{"compound": "yttrium thorium nitride (Y₄ThN₄)", "space_group": "I4/m", "method": "r2SCAN", "formation energy [eV per atom]": -1.6}
{"compound": "Hf2Nb2Rh", "space_group": "I4/mmm", "method": "r2SCAN", "formation energy [eV per atom]": -0.4}
{"compound": "Sr₁₅Ge₁₆RuO₄₈", "space_group": "I4mm", "method": "r2SCAN", "formation energy [eV per atom]": -2.3}
{"compound": "MAX-phase Nb₂GeC", "system": "NSP calculation", "method": "r2SCAN", "formation energy [eV per atom]": -0.6}